{"formula": "SrLa2Ga6", "sg": "P6/mmm, no. 191", "xc": "DFT-r2SCAN", "enthalpy of formation [eV/atom]": -0.7}
{"formula": "popovite (Cu5O2(AsO4)2)", "case": "temperature: 300, grain: 20, mass of: As, mass: 50.9", "xc": "Boltzmann equation in r2SCAN+U, with As's mass set to 50.9", "remark": "without scattering by spins", "r2SCAN+U phonon thermal conductivity in the b direction at room temperature from the Boltzmann transport equation with one element's atomic mass changed [W/m-K]": 2.73, "phonon thermal conductivity in the c direction at room temperature from the BTE with r2SCAN+U force constants and an artificial mass for one element [W/m-K]": 2.63, "orientation-averaged lattice thermal conductivity κ_lat with boundary scattering in 20 nm grains and a modified mass for one element (r²SCAN+U, BTE, T = 300 K) [W/m-K]": 1.62}
{"formula": "MgHg2Se3", "sg": "Cc, no. 9", "xc": "r2SCANh", "volume per atom [Å3/atom]": 28}
{"formula": "SrCu4Ag", "sg": "Cmmm, no. 65", "case": "(201)-oriented surface", "xc": "DFT-r2SCAN", "surface energy γ [J/m2]": 1.1}
{"formula": "La3ZnSi2", "sg": "Cmcm, no. 63", "xc": "r2SCAN+rVV10", "volume per atom [Å3/atom]": 26}
{"formula": "La2CoAg", "sg": "P21/m", "xc": "r2SCAN+rVV10", "calculated band gap [eV]": 0.0}
{"formula": "CaMgGeO4 olivine", "case": "(201)-oriented surface", "xc": "DFT-r2SCAN", "surface energy γ [J/m2]": 1.2}
{"formula": "LaZrSbO6", "sg": "P312, no. 149", "case": "(0001)-oriented surface", "xc": "DFT-r2SCAN", "remark": "perhaps lowered by a distortion", "surface energy γ [J/m2]": 1.1}